Cs2LiAlCl6 in Fm-3m
functional: SCAN
remark: doubtful
hole effective mass (harmonic mean over directions): 1.556 m₀

CsRbCaClI3 in Imm2
functional: DFT (r2SCAN)
remark: doubtful
hole effective mass (harmonic mean over directions): 1.599 m₀

rhombohedral InTl2CsCl6 in R3, No. 146
functional: optB88-vdW
hole effective mass (harmonic mean over directions): 3.142 m₀

cubic NbScMg2O6 in Fm-3m, No. 225
functional: DFT (PBEsol)
remark: doubtful
hole effective mass (harmonic mean over directions): 1.533 m₀

tetragonal AlGa4AgTe8 in P-42m, No. 111
functional: DFT (LDA)
remark: doubtful: the gap is so narrow that the bands may be inverted
hole effective mass (harmonic mean over directions): 0.565 m₀

monoclinic Sc3Cd3As3Se2S in Cm, No. 8
functional: r2SCAN+D3(BJ)
remark: doubtful
hole effective mass (harmonic mean over directions): 1.729 m₀

CsSrAlI6 in P312
functional: DFT (PBEsol)
remark: doubtful: it relaxed to a cell whose proportions differ from the given one's by over 8%
hole effective mass (harmonic mean over directions): 4.499 m₀

orthorhombic MgSiPAs in I2_12_12_1, No. 24
functional: DFT (PBEsol)
hole effective mass (harmonic mean over directions): 0.281 m₀
Hill-averaged shear modulus GH: 29.32 GPa
Young's modulus (Voigt–Reuss–Hill average): 76.96 GPa
ν_VRH: 0.312
longitudinal wave speed cL in a polycrystal: 5.988 km s⁻¹

monoclinic Sn2Ge3Si3 in Cm, No. 8
functional: hybrid DFT (HSE06)
hole effective mass (harmonic mean over directions): 0.121 m₀
mixing energy relative to Ge5Si3 and Sn5Si3 in the Cm structure: 16.27 meV per atom

Lu2S2Te in Immm
functional: LAK
hole effective mass (harmonic mean over directions): 0.351 m₀

Sr2Ca2Mg2Sb3As in Cm
functional: SOGGA
hole effective mass (harmonic mean over directions): 0.263 m₀

tetragonal B4P2AsSb in P-4m2, No. 115
functional: GFN1-xTB (tight binding)
hole effective mass (harmonic mean over directions): 0.201 m₀
Hill-averaged shear modulus GH: 114.4 GPa
Young's modulus (Voigt–Reuss–Hill average): 272.8 GPa
elastic constant C11: 323.3 GPa
elastic constant C12: 34.71 GPa